Computed values

At the r2SCAN-D4//ωB97X-D3(BJ) level, gaseous BiPh (name: phenylbismuth) (remark: the singlet is spin-contaminated, so the true gap is probably about twice this) shows a singlet–triplet splitting ΔE$_{ST}$ (singlet minus triplet, no ZPE) of 0.30 eV.